Computed values

| compound | case | theory | remark | result |
|---|---|---|---|---|
| interstitial O in amorphous In-Ga-Zn oxide (In:Ga:Zn = 3:2:1) | at a site where it rests at charge 0 as a peroxide ion, with O bonded to Ga at 1.89 Å, Ga at 2.06 Å, and O bonded to Ga at 2.08 Å, In at 2.15 Å, In at 2.34 Å, Fermi level at the conduction band minimum, against ½O2 | DD-PBE0 | a learned potential made the glass; not checked against measurements, and a related check on crystals missed; a single hole may be bound too weakly; one site in one model | formation energy of the defect in the -1 charge state 0.14 eV |
| α-cristobalite SiO2(101) with 4.9 Q3 silanols (single Si-OH) per nm² | reaction O-AlCl2* + H2O → O-AlCl(OH)* + HCl (co-reactant's ligand exchange; following O-H* + AlCl3 → O-AlCl2* + HCl; the grafted Al is bonded to one O and one OH of the surface), 1.63 nm² cell | transition-state theory on RPBE//r2SCAN+rVV10 | r2SCAN+rVV10 missed its lab check on barriers; a higher saddle may lie on the way; the products lie above the transition state | log10 of the rate constant in s⁻¹ from the adsorbed state at 400 °C 3.1 |